First-principles data

low-density amorphous structure of InGaZnO₄ at 4.75 grams per cubic centimetre, O atom (bonded to 2 In, 1 Ga and 1 Zn; 3.92 Å from the defect) at interstitial H (charge +1; as a hydroxyl; nearest metals Ga at 2.5 Å, Ga at 2.5 Å, Zn at 2.6 Å, In at 2.9 Å and In at 3.2 Å) / DFT (r2SCAN) (remark: such values missed their lab check; a learned potential made the glass; the structure isn't a minimum in HSE06) / C_Q (e²qQ/h) of ¹⁷O: -2.58 MHz / electric field gradient asymmetry parameter: 0.35
the reaction MoOBr4* → MoOBr3* + Br* on Si-terminated tetragonal MoSi2(112) / harmonic transition-state theory on optB88-vdW//rev-vdW-DF2 (remark: the same calculation in rev-vdW-DF2 missed its lab check on barriers; the surface itself rearranges; further bonds break past the saddle) / log10 of the forward rate constant in s⁻¹ at 200 °C: 10.5 / log10 of the forward rate constant in s⁻¹ at 300 °C: 10.9 / log10 of the forward rate constant in s⁻¹ at 400 °C: 11.2